Calculations on the band of the symmetric C-H stretch of CH3 bonded to C (one mode per cell) at the reacting site after the step O-H* + SiMe3(OEt) → O-SiMe2(OEt)* + CH4 on SiO2(101) (α-cristobalite, 4.9 single silanols/nm²) (1.6 nm² cell) with rev-vdW-DF2 (remark: the product may have lower forms) yield a mean length of the stretching bonds of 1.101 Å.